DFT results

[r²SCAN] WFe2Ni (space group I-4m2): a = 3.702 Å, unit-cell parameter c = 7.054 Å, density = 12.17 g cm⁻³, ⟨dNN⟩ = 2.556 Å, minimum distance between any two atoms = 2.556 Å
[HSEsol] Cs2CaF4 (space group I4/mmm), (001) surface, 22.1 Å film: conduction band minimum below the vacuum level = 0.43 eV
[r²SCAN] Ta3Nb8 (space group C2/m): a = 13.58 Å, b lattice parameter = 4.671 Å, unit-cell parameter c = 7.216 Å, interaxial angle β in the conventional cell = 120.0 degrees
[r2SCAN+D3(BJ)] Sr3SiCl2 (space group Immm) (remark: doubtful: the gap is so narrow that the bands may be crossed or inverted): calculated energy band gap = 0.12 eV
[r²SCAN] Ag3Zn3Al2(010) surface (space group C2/m), 6.9 Å thick film: electron work function = 4.55 eV
[BEEF-vdW] TaW3N4 (space group Pmm2), neutral interstitial H, 32-atom cell, chemical potentials of the pure elements (remark: doubtful: it includes the strain energy of another functional's geometry): ΔEf = 1.97 eV
[r²SCAN] Lu6IrO12 (space group R-3) (remark: doubtful): me* = 1.74 mₑ
[r²SCAN] Zr2Si (space group I4/mcm), Ru substituting for Si, substituted fraction x = 1/8: substitution energy E_sub = 1.89 eV